DFT results

crystal & system & functional & calculated band-gap energy [eV] \\
\hline
Cu3Au-type VPt3 & uniaxial strain ε = +2% along [111] & HSE06 & 0.0 \\